First-principles data

According to DFT (r2SCAN), rock-salt BaSe (Fm-3m) has a VRH Poisson's ratio of 0.253, an aggregate compressional wave velocity V<sub>P</sub> of 3.762 km s⁻¹, a polycrystalline transverse sound velocity of 2.163 km s⁻¹ and a θ<sub>D</sub> from elastic constants of 215.2 K. According to rev-vdW-DF2, cubic BSb has a VRH Poisson's ratio of 0.161, an estimated Vickers hardness (empirical correlation) of 12.74 GPa, an aggregate compressional wave velocity V<sub>P</sub> of 5.917 km s⁻¹, a polycrystalline transverse sound velocity of 3.762 km s⁻¹ and a θ<sub>D</sub> from elastic constants of 465.9 K.